Calculations on Ta2Nb2As7P (P1) with DFT (r2SCAN) yield a shear modulus (Hill average) of 103.1 GPa, a Young's modulus (Hill average) of 249.2 GPa, an energy of mixing from TaNbAs4 and TaNbP4 in the Cm structure of 7.489 meV/atom, a Poisson's ratio (Hill average) of 0.209, a longitudinal speed of sound in a polycrystal of 5.721 km/s and a transverse speed of sound in a polycrystal of 3.471 km/s. With DFT (PBEsol), we obtain for Co5Ni4Ag3 (Cm) a mean distance from Ag to its 12 nearest neighbours of 2.683 Å.